Task: estimate the DFT (r2SCAN) result for SrLaPd2P2 [P-3m1].
Answer: states at the Fermi level per eV per atom of its element (Sr 4d) 0.10, states at the Fermi level per eV per atom of its element (La 5d) 0.19, states at the Fermi level per eV per atom of its element (La 4f) 0.042, states at the Fermi level per eV per atom of its element (Pd 4d) 0.20 and states at the Fermi level per eV per atom of its element (P 3p) 0.26

Task: estimate the DFT (r2SCAN) result for Li6CuF12 [R-3].
Answer: states at the Fermi level per eV per atom of its element (Cu 3d) 0.038 and states at the Fermi level per eV per atom of its element (F 2p) 0.92

Task: estimate the DFT (r2SCAN) result for La5Ag3 [P4/mmm].
Answer: states at the Fermi level per eV per atom of its element (La 5d) 1.16, states at the Fermi level per eV per atom of its element (La 4f) 0.12 and states at the Fermi level per eV per atom of its element (Ag 4d) 0.073

Task: estimate the DFT (r2SCAN) result for La3Mg3Pd2Au [P-62m].
Answer: states at the Fermi level per eV per atom of its element (La 5d) 1.06, states at the Fermi level per eV per atom of its element (La 4f) 0.13, states at the Fermi level per eV per atom of its element (Pd 4d) 0.11 and states at the Fermi level per eV per atom of its element (Au 5d) 0.056